DFT results

According to r²SCAN, a (110)-oriented surface of Rb2RhCo2S4 [Fmmm, no. 69] (4.9 Å thick) has an ionization potential of 3.02 eV.

At the WC level, substitutional hafnium on the calcium site (next to 6 Ba and 6 Ca) in Ba2Ca7 [P-31m, no. 162] (dopant: Hf, 4.76%) shows an average DOS within approximately ±0.4 eV of the Fermi level of 1.284 states/eV per atom.

At the GGA-PBEsol level, HfH2Se2 [C2/m, no. 12] (remark: doubtful: it relaxed to a cell whose proportions differ from the given one's by over 8%) shows a reciprocal of the direction-averaged inverse hole effective mass of 0.247 m_e, a VRH shear modulus G of 8.83 GPa, an E_Hill of 21.29 GPa, a Poisson's ratio (Voigt–Reuss–Hill average) of 0.205 and a longitudinal wave velocity of the polycrystalline aggregate of 2.171 km/s.

According to GGA-PBEsol, Sb substituting for Bi in Pd2AuBi [Fm-3m] (1 in 8) has an average DOS within approximately ±0.4 eV of the Fermi level of 0.373 states/eV per atom.

According to HSE, Fe6Ge2P [P-62m] has a net magnetic moment μ of 1.65 μ_B/atom.

At the r2SCAN+D4+SOC level, a (11-20)-oriented surface of K2AgAuTe2 [P-6m2, no. 187] (9.4 Å thick) shows a calculated smallest valence-to-conduction band gap at the same k-point of 2.117 eV.

According to HSE, CdHg3SeTe3 [Amm2] has a calculated electronic gap between occupied and empty levels of 0.117 eV.

According to GGA-PBEsol, Fe4Pt2Pd [I4mm, no. 107] has a net magnetic moment μ of 1.57 μ_B/atom.

According to BEEF-vdW, substitutional hafnium on the zirconium site (next to 2 N and 2 Ru) in Zr4RuN2 [Cmcm, no. 63] (1 out of 16) has an average DOS within approximately ±0.4 eV of the Fermi level of 0.509 states/eV per atom.

According to HISS, the neutral selenium vacancy (site 2 of 3) in TiSn3S5Se3 [P1, no. 1] (supercell of 24 atoms) has an average DOS within approximately ±0.4 eV of the Fermi level of 0.087 states/eV per atom.

At the MACE-MPA-0 (machine-learned potential) level, a (110)-oriented surface of VTaNbC3 [I4mm, no. 107] (6.5 Å thick) shows an E_surf of 1.67 J m⁻².

According to r²SCAN, Zr6SiGe5 [C2, no. 5] has a formation enthalpy of -0.88 eV atom⁻¹.

At the GGA-PBEsol level, Pb8Cd2SeS5Te4 [Cm, no. 8] shows a formation enthalpy of -0.44 eV atom⁻¹.

At the DFT-LDA level, substitutional iodine on the tellurium site (site 3 of 3) in ZrMoSeTe3 [P3m1, no. 156] (1 out of 12) shows an average DOS within approximately ±0.4 eV of the Fermi level of 0.417 states/eV per atom.

According to r²SCAN, substitutional tantalum on the tellurium site in Li2SiTeO6 [R3, no. 146] (1 out of 7) has a total spin moment per cell of 1 Bohr magnetons and a largest atomic spin magnetic moment of 0.134 Bohr magnetons.

According to rev-vdW-DF2, substitutional indium on the gallium site in Ti2Ru3Ga [P-3m1, no. 164] (1 out of 6) (remark: doubtful: it includes the strain energy of another functional's geometry) has an energy of substitution of 1.23 eV.